DFT results

Calculations on tetragonal ordered Cs₀.₅Rb₀.₅F [P4/mmm, #123] with HSE06 hybrid DFT yield a calculated band gap of 8.21 eV.

Calculations on CaO2 [Pna21] with DSH yield a calculated band gap of 8.20 eV.

Calculations on orthorhombic InGa₂BP₃Sb [Amm2, #38] with HSE06 hybrid DFT yield a calculated band gap of 1.30 eV.

With BEEF-vdW, we obtain for HgCd3O4 [Pmmm] a calculated band gap of 0.00 eV.

Calculations on HgZn3S3Se [P3m1] with optB88-vdW+U yield a calculated band gap of 0.85 eV.

Calculations on trigonal SrNiTeO₆ [P312, #149] with HSE06 hybrid DFT yield a calculated band gap of 3.30 eV.

Calculations on monoclinic Ac₂YTl₃Te₆ [C2/m, #12] with HSE06 hybrid DFT yield a calculated band gap of 1.62 eV.

Calculations on Pd3Cu [P63/mmc] with r2SCAN+rVV10 yield a calculated band gap of 0.00 eV.

With mBEEF, we obtain for tetragonal Al₄Si [I4/m, #87] a calculated band gap of 0.00 eV.

Calculations on GeHfO3 [P21/m] with r2SCAN meta-GGA yield a calculated band gap of 2.90 eV.

With DFT-LDA, we obtain for cubic Ti₃Si [Pm3̄m, #221] a calculated band gap of 0.00 eV.

With HSE06 hybrid DFT, we obtain for BaCaIr2N2 [P-4m2] a calculated band gap of 0.00 eV.